Simulation summary

Formula, Symmetry, Case, Functional, Remark, Result
ZrTa5Al3C3, "Cm, #8", -, DFT (PBEsol), -, density of states N(E) averaged over approximately E_F ± 0.4 eV 0.295 states/eV per atom; G_H 118.7 GPa; Young's modulus E in the Hill approximation 295.4 GPa; Γ-point frequency of the computational cell's topmost phonon branch 703.1 cm^-1; formation energy referenced to the R3m phases of Zr2AlC and Ta2AlC -13.17 meV/atom; ν (Hill average) 0.244
YGa, "Cmcm, #63", -, DFT (PBEsol), doubtful: it relaxed to a cell whose proportions differ from the given one's by over 8%, density of states N(E) averaged over approximately E_F ± 0.4 eV 0.825 states/eV per atom
HfZrCo2Cd, "C2, #5", -, LAK, -, density of states N(E) averaged over approximately E_F ± 0.4 eV 0.821 states/eV per atom
La6InAgZn4, "I4/mmm, #139", +2.4% uniaxial deformation along [001], DFT (PBEsol), -, density of states N(E) averaged over approximately E_F ± 0.4 eV 0.962 states/eV per atom; strain energy 1.362 meV/atom; uniaxial stress σ (positive in tension) 0.702 GPa
TaNbV, "Imma, #74", -, DFT (r2SCAN), -, density of states N(E) averaged over approximately E_F ± 0.4 eV 1.030 states/eV per atom; Γ-point frequency of the computational cell's topmost phonon branch 368.1 cm^-1; formation energy referenced to the Fd-3m phases of TaV2 and TaNb2 26.87 meV/atom
CrRh2Sn, "I4/mmm, #139", -2% uniaxial deformation along [110], rev-vdW-DF2+SOC, -, density of states N(E) averaged over approximately E_F ± 0.4 eV 0.588 states/eV per atom; largest atomic spin magnetic moment 2.732 μB; maximum absolute m_orb over all atomic sites 0.018 μB
VMo3Cu4Al4, I4mm, at 8 GPa, MN15-L, -, density of states N(E) averaged over approximately E_F ± 0.4 eV 0.441 states/eV per atom
HfNb3Ru2, P4/mmm, -, HISS, -, density of states N(E) averaged over approximately E_F ± 0.4 eV 0.407 states/eV per atom; formation energy referenced to the P4/mmm phases of Hf2Ru and Nb2Ru 121.1 meV/atom
HfZrTa2V4Ge4, I4mm, -, DFT (PBEsol), -, density of states N(E) averaged over approximately E_F ± 0.4 eV 0.487 states/eV per atom; Γ-point frequency of the computational cell's topmost phonon branch 333.8 cm^-1; formation energy referenced to the P4mm phases of HfTaV2Ge2 and ZrTaV2Ge2 0.178 meV/atom
Hf4TeSe3, I4mm, -, r2SCAN+D3(BJ), -, density of states N(E) averaged over approximately E_F ± 0.4 eV 0.391 states/eV per atom; Γ-point frequency of the computational cell's topmost phonon branch 222.7 cm^-1; formation energy referenced to the P4/nmm phases of HfTe and HfSe 8.253 meV/atom
FrRbS4, C2/m, -, DFT (PBEsol), -, density of states N(E) averaged over approximately E_F ± 0.4 eV 0.510 states/eV per atom; Γ-point frequency of the computational cell's topmost phonon branch 542.9 cm^-1
W2Ti2S7Se, P3m1, +3% biaxial strain in the (0001) plane, HSEsol, -, density of states N(E) averaged over approximately E_F ± 0.4 eV 0.215 states/eV per atom
ScAgAl, "Amm2, #38", -, optB88-vdW, -, density of states N(E) averaged over approximately E_F ± 0.4 eV 0.709 states/eV per atom
SnHfV2S8, P2/m, -, HSE06+D3(BJ), doubtful: the cell isn't fully relaxed, density of states N(E) averaged over approximately E_F ± 0.4 eV 0.116 states/eV per atom; DOS spin polarization near E_F 43.03 %; largest atomic spin magnetic moment 1.169 μB
palladium, "Cmcm, #63", -, AM05, -, density of states N(E) averaged over approximately E_F ± 0.4 eV 1.812 states/eV per atom
Ta2CoRu5, "I4/mmm, #139", -, hybrid DFT (HSE06), -, density of states N(E) averaged over approximately E_F ± 0.4 eV 0.804 states/eV per atom; G_H 140.4 GPa; Young's modulus E in the Hill approximation 365.4 GPa; Γ-point frequency of the computational cell's topmost phonon branch 252.0 cm^-1; formation energy referenced to the Pm-3m phases of TaCo3 and TaRu3 30.27 meV/atom; ν (Hill average) 0.301
LaAuZn2Ga, "F222, #22", -, AM05, -, density of states N(E) averaged over approximately E_F ± 0.4 eV 0.614 states/eV per atom
Ta6C5, "C2/m, #12", -, hybrid DFT (HSE06), -, density of states N(E) averaged over approximately E_F ± 0.4 eV 0.265 states/eV per atom
VNi5, "Cmmm, #65", -, DFT (r2SCAN), "doubtful: the cells may be in different spin or electronic states, so their differences needn't come from the stated change", density of states N(E) averaged over approximately E_F ± 0.4 eV 1.085 states/eV per atom; Γ-point frequency of the computational cell's topmost phonon branch 300.4 cm^-1
Pb6S5, C2/m, -, WC, -, density of states N(E) averaged over approximately E_F ± 0.4 eV 0.191 states/eV per atom
Ti2NbSi2, "P4/mbm, #127", -, DFT (r2SCAN), -, density of states N(E) averaged over approximately E_F ± 0.4 eV 0.478 states/eV per atom
Y3Ag, "P4/mmm, #123", -, MS-B86bl, -, density of states N(E) averaged over approximately E_F ± 0.4 eV 1.404 states/eV per atom
Y6PO12, "R-3, #148", -, DFT (r2SCAN), -, density of states N(E) averaged over approximately E_F ± 0.4 eV 0.584 states/eV per atom
hexagonal zirconium monoxide, -, -, DFT (r2SCAN), -, density of states N(E) averaged over approximately E_F ± 0.4 eV 0.053 states/eV per atom
VCrRu2, P4/mmm, -, BEEF-vdW, -, density of states N(E) averaged over approximately E_F ± 0.4 eV 1.240 states/eV per atom; DOS spin polarization near E_F 50.61 %; Γ-point frequency of the computational cell's topmost phonon branch 259.3 cm^-1; largest atomic spin magnetic moment 2.329 μB
Fe6CoNi2Pd3, C2/m, -, DFT (PBEsol), -, density of states N(E) averaged over approximately E_F ± 0.4 eV 0.845 states/eV per atom; DOS spin polarization near E_F -44.79 %; G_H 92.77 GPa; Young's modulus E in the Hill approximation 242.2 GPa; Γ-point frequency of the computational cell's topmost phonon branch 307.8 cm^-1; largest atomic spin magnetic moment 2.742 μB
PtGaGe, "F-43m, #216", -, r2SCAN+SOC, doubtful, density of states N(E) averaged over approximately E_F ± 0.4 eV 0.343 states/eV per atom
NbMo3V8, "P-4m2, #115", -, DFT-LDA, -, density of states N(E) averaged over approximately E_F ± 0.4 eV 0.781 states/eV per atom
Ti4Ta4SiGe3, "Amm2, #38", biaxially strained by -1.2% in the (100) plane, hybrid DFT (HSE06), -, density of states N(E) averaged over approximately E_F ± 0.4 eV 0.422 states/eV per atom; strain energy 6.146 meV/atom; half-trace of the in-plane stress tensor (compression negative) -5.083 GPa
MoWRh6, "P-6m2, #187", -, hybrid DFT (HSE06), -, density of states N(E) averaged over approximately E_F ± 0.4 eV 0.576 states/eV per atom; G_H 144.8 GPa; Young's modulus E in the Hill approximation 377.7 GPa; Γ-point frequency of the computational cell's topmost phonon branch 249.0 cm^-1; formation energy referenced to the P63/mmc phases of WRh3 and MoRh3 -0.477 meV/atom; ν (Hill average) 0.304
PdAg5, "P2/m, #10", -, rVV10, -, density of states N(E) averaged over approximately E_F ± 0.4 eV 0.273 states/eV per atom
LaTaNbRu3, "I4/mmm, #139", -, BEEF-vdW, -, density of states N(E) averaged over approximately E_F ± 0.4 eV 0.694 states/eV per atom